DFT results

1. 3C-SiC in No. 216, boron–boron complex (B_{C}–B_{C}), 3C polytype, charge -1, spin 1/2, about C2v symmetry, nucleus: Si with 4 C at 1.88 to 1.89 Å, 4.79 Å from the atom with the most spin, mean of 2 alike: DD-PBE0 on HSE06 geometries (remark: the isotropic part lacks core polarization) isotropic hyperfine constant a(²⁹Si) -4.25 MHz, anisotropic ²⁹Si hyperfine constant b (A∥ = a + 2b) -1.56 MHz